formula	space group	system	theory	remark	result
yttrium scandium indium nitride (Y3Sc2InN6)	C2/m, #12	(100) surface, t_film = 10.0 Å	DFT-HSE06	doubtful: it includes the strain energy of another functional's geometry	surface energy σ 2.4 J m⁻²
calcium magnesium hafnium nitride (CaMg2Hf9N3)	P-3m1, #164	-	SevenNet-0 (machine-learned potential)	-	polycrystalline transverse sound velocity 2.504 km/s; elastic Debye temperature θD 313.5 K
vanadium molybdenum telluride (V2MoTe6)	C2/m, #12	two-dimensional crystal, layer count 2	r2SCAN+D3(BJ)	-	cleavage energy Ecl 0.5 J m⁻²
GdSi	Pnma	(010) surface, 3.8 Å film	PBEsol+U	-	DOS within ~0.2 eV of EF 0.725 states/eV per atom; spin polarization around the Fermi energy 28.05 %; max. atomic spin moment ms 6.945 μB
strontium iridium germanide (SrIrGe3)	Fmm2, #42	-	rMS-RPBEl	-	calculated VBM–CBM gap 0.0 eV
lanthanum yttrium copper oxide (LaYCu2O4)	P-3m1, #164	-	WC	-	calculated maximum gap around the Fermi energy 2.585 eV; calculated occupied-unoccupied gap 2.585 eV
Sb2SeTe2	-	sheet	mTASK	-	conduction band minimum below the vacuum level 4.0 eV
francium zinc selenide (Fr2ZnSe2)	Ibam, #72	neutral selenium vacancy (V(Se)), 30-atom host supercell, chemical potentials taken from the elemental phases	DFT-PBEsol	-	formation energy E_f 3.3 eV
Ti-Pd-Al compound TiPdAl	P63/mmc, #194	neutral aluminum vacancy (V(Al)), supercell of 36 atoms	DFT-HSE06	-	DOS within ~0.4 eV of EF 0.463 states/eV per atom
In2ZrSe3	P21/m	sheet, 2 layers	r2SCAN+rVV10+SOC	-	conduction band minimum below the vacuum level 4.1 eV
hafnium zirconium titanium nitride (Hf3Zr2Ti2N7)	C2/m, #12	(100) surface, t_film = 9.8 Å	rev-vdW-DF2	doubtful: it includes the strain energy of another functional's geometry	surface energy σ 2.4 J m⁻²
In2Al6P5As3	P3m1, #156	neutral indium vacancy (V(In)) (next to 4 P), supercell of 64 atoms	SCAN	-	max. atomic spin moment ms 0.322 μB
Cr-Al compound CrAl	Fd-3m, #227	iron on the chromium site (Fe(Cr)), 1/16 substitution	mBEEF	doubtful	max. atomic spin moment ms 3.175 μB
Hf3Zr3FeBi2	P31m	Sc substituting for Zr, 1 in 9	r2SCAN+SOC	-	DOS within ~0.4 eV of EF 0.730 states/eV per atom
francium lithium mercury selenide (FrLiHgSe2)	I-4m2, #119	(100) surface, t_film = 4.4 Å	DFT-PBEsol	-	calculated minimum vertical band gap 1.635 eV
Ga2Al3PAs4	Imm2	(100) surface, 8.0 Å film	DFT-PBEsol	-	surface energy σ 0.8 J m⁻²
Co2Ge3O8	C2/m, #12	(110) surface, t_film = 14.7 Å	DFT-HSE06	-	net magnetic moment μ 0.5 μB/atom
Zr-Ir-Fe-Co compound Zr2Ir2FeCo	C2/m, #12	-	PBEsol+DMFT	-	maximum long-time d-shell magnetic moment in the paramagnetic phase 1.676 μB; largest instantaneous d-electron local moment 2.303 μB
Ni-Al compound Ni5Al3	Pbam, #55	(100) surface, t_film = 4.9 Å	r2SCAN+rVV10	-	vacuum work function 4.6 eV
Bi2In2Sb2Te9	C2/m	-	SOGGA	doubtful: it includes the strain energy of another functional's geometry	formation enthalpy -0.2 eV/atom
Hf3Ni2Si3Ge	Cm, #8	-	DFT-HSE06	-	formation enthalpy -0.8 eV/atom
WSnS2Se2	-	tellurium on the selenium site (Te(Se)) (2-fold site) in a sheet, 25% Te-doped	BEEF-vdW	doubtful	vacuum work function 5.9 eV
Ir-Zn compound Ir3Zn7	C2/m, #12	(100) surface, t_film = 13.3 Å	DFT-r2SCAN	-	DOS within ~0.2 eV of EF 0.304 states/eV per atom
Ir3Se2Te4	C2/m, #12	(110) surface, t_film = 15.4 Å	PET-OMat-S (machine-learned potential)	-	surface energy σ 1.0 J m⁻²